Computed values

| Formula | Space group | Case | Method | Remark | Result |
|---|---|---|---|---|---|
| Ag-for-Cu substitution at the (112)[1-10] symmetric tilt grain boundary in the θ phase CuAl2 | - | substituting for Cu 0.2 Å from the boundary plane, one solute atom per 0.83 nm² | DFT (r2SCAN) | not checked against measurements | segregation energy from a substitutional site in bulk CuAl2 (negative if bound) -0.26 eV |
| m-ZrO2 | - | Si_Zr–Mg_Zr pair, charge -1, spin 1/2, about C1 symmetry, nucleus: Si with 4 O at 1.60 to 1.68 Å, part of the defect, 3.28 Å from the atom with the most spin | PBEsol on HSE06 geometries | this charge is never the stable one; the isotropic part lacks core polarization | isotropic ²⁹Si hyperfine coupling a 2.33 MHz; axial ²⁹Si hyperfine coupling b (A∥ = a + 2b) -0.42 MHz |
| B migration toward the Al/Ru-terminated (110) face of RuAl from just beneath it | - | 1.3 B atoms/nm², from its most stable site up to 2.15 Å deep to that on the surface | BEEF-vdW + harmonic transition-state theory on rescaled rev-vdW-DF2 geometries and vibrations | not checked against measurements | log10 of the rate constant in s⁻¹ (200 °C) 10.1; log10 of the rate constant in s⁻¹ (300 °C) 10.6; log10 of the rate constant in s⁻¹ (400 °C) 11.0 |
| rock-salt MgO | - | P_i defect, charge -1, no free-carrier scattering, 1e20 defects/cm³ | HSE06 (partly with r²SCAN force constants) + T-matrix and Boltzmann transport | the same calculation in r2SCAN missed its lab check on dopants that give free carriers; the defect's scattering is probably a little low | lattice thermal conductivity at 200 K 42.3 W/(m K); lattice thermal conductivity at 400 K 25.7 W/(m K); lattice thermal conductivity at 600 K 18.2 W/(m K) |
| hexagonal La2O3 | #164 | O_i–Hf_La pair, charge +1, on the O site with 6 La at 2.73 Å, atom: Hf with 6 O at 2.06 to 2.24 Å, part of the defect | HSE06 ΔSCF on r²SCAN geometries | such values missed their lab check, which had only other elements; the frozen core may make Hf's shifts 10 to 20% too large | core-level Hf 4f binding-energy shift (relative to Hf on La's site at charge +1) 0.08 eV |
| amorphous In-Ga-Zn oxide (In:Ga:Zn = 1:1:2) | - | Ga atom (bonded to 4 O; 3.77 Å from the defect) at an O vacancy with one H 2.2 Å away (charge -1; as H on metal; the missing O was bonded to 2 Ga and 1 Zn; the metals nearest to the vacant site are Ga at 1.6 Å, Zn at 1.7 Å, Ga at 2.7 Å, Zn at 3.1 Å and Zn at 3.2 Å) | HSE06 on r²SCAN geometries | such values missed their lab check; a learned potential made the glass; metals trap two of the electrons, and in HSE06 such forms are almost never as stable as charge +1; includes a lasting rearrangement of the glass | quadrupole coupling C_Q of ⁷¹Ga 30.3 MHz |
| alpha-cristobalite SiO2 (101) surface carrying 4.9 × 10¹⁴ single silanols/cm² | - | band of the Si-O stretch of OH bonded to Si (2 modes per cell) at the reacting site after the step O-MoCl4* + H2O → O-MoCl3(OH)* + HCl (earlier: MoCl5 binds at O-H and loses Cl as HCl), 1.6 nm² cell | r²SCAN+rVV10 | such values missed their lab check in r2SCAN+rVV10; the product may have lower forms | harmonic wavenumber (intensity-weighted mean) 916 cm-1; harmonic wavenumber with D in place of H 925 cm-1 |
| monoclinic HfO2 | - | Ta_Hf–La_Hf pair, charge +1, spin 1/2, about C1 symmetry, nucleus: O with 2 Hf at 2.04 to 2.09 Å, 1 O at 2.09 Å and 1 La at 2.35 Å, with the most spin | r²SCAN on HSE06 geometries | - | quadrupole coupling eQVzz/h of ¹⁷O -7.09 MHz; net spin on the atom (in its Voronoi cell) 0.449 electrons |
| O vacancy near the interface between amorphous Al2O3 and bixbyite In2O3(001), Al2O3 on top | - | 4.8 Å into the bixbyite In2O3 from interface 2, at a site bonded to 4 In | hybrid DFT (HSE06) | one site in one model | net spin moment (charge state 0) 0.00 μB; shortest distance across the vacancy, In-In (charge state 0) 3.33 Å |
| InGaZnO4 (R3m) with Hf on 4% of the In sites (4.9×10²⁰ cm⁻³) | - | crystal with Ga and Zn in separate layers, periodic array of neutral dopants, at the undoped r2SCAN lattice, site symmetry 3m, no spin-orbit coupling | TASK on r²SCAN geometries | the same calculation in HSE06 missed its lab check; another form is close in energy, and other methods may prefer it | calculated change in the band gap (undoped host with as many electrons in jellium) -0.011 eV; rise of the absorption edge (undoped host with as many electrons in jellium) 0.714 eV; optical effective mass (undoped host with as many electrons in jellium) 0.367 m_e; unscreened plasma energy (undoped host with as many electrons in jellium) 1.36 eV |
| amorphous indium gallium zinc oxide with an atomic ratio of In:Ga:Zn = 1:4:1 | - | 13 non-hydroxyl O atoms (those within 4 Å of the defect) at interstitial H (charge -1; as a hydroxyl; nearest metals Ga at 2.5 Å, Zn at 2.5 Å, Ga at 2.5 Å, Ga at 2.5 Å and Ga at 2.7 Å) | DFT (r2SCAN) | not checked against measurements; a learned potential made the glass; metals trap two of the electrons, and in HSE06 such forms are almost never as stable as charge +1; includes a lasting rearrangement of the glass; without the cell's charged background, about 0.2 eV higher per unit of positive charge | mean initial-state O 1s binding-energy shift (relative to the same atoms without the defect) -0.07 eV |
| β-Si3N4(0001) with 6.0 Cl and 6.0 NH per nm² | - | etch step (*N)2(*NH)SiCl + HF(g) + HF(g) → (*N)2SiClF + *NH2 + HF(g) (HF breaking the Si-N back bond (to *NH), with a second HF as the proton's relay), 1.50 nm² cell | HSE06-D3(BJ)//r²SCAN+rVV10 | one edge is a state of the slab's back | calculated gap of the thin slab with its surface states (before the step) 4.97 eV; highest occupied level of the slab (before the step, relative to vacuum) -7.07 eV; lowest unoccupied level of the slab (before the step, relative to vacuum) -2.10 eV |